Computed values

compound & space group & system & functional & remark & average DOS within approximately ±0.2 eV of the Fermi level [states/eV per atom] \\
\hline
tetragonal indium bismuthide & P4/nmm & (001) surface plane, 14.7 Å film & revPBE & doubtful & 0.330 \\